F-covered monoclinic ZrO2(-111), 18.0 F atoms/nm², top Zr atom (originally bonded to 6 F; already out on the surface, 6.4 Å from its lattice site) carrying 2 SCH3 (the surface has 2 F fewer), 1.33 nm² cell of a rebuilt version of the surface by r2SCAN+rVV10 (remark: a state may be metastable; includes a rearrangement of the surface; the surface has many rebuilt forms, and lower ones may exist; the surface is metastable, as it has a lower form) => Bader charge of the Zr atom 2.64 e, total Bader charge of the ligands -0.89 e, outward displacement of the Zr atom -0.18 Å, length of the Zr atom's shortest bond to the surface 2.17 Å, number of the Zr atom's remaining bonds to the surface 2